formula  space group  case  functional  result
Pb4CdS5  Immm  -  r2SCAN  mean electron mass 0.23 electron masses
Ca3Au2Zn2Sb4  P-3m1  under biaxial strain of +2.4% in the (0001) plane, other dimensions fixed  optB88-vdW  density of states within about 0.4 eV of the Fermi level 0.093 states/eV per atom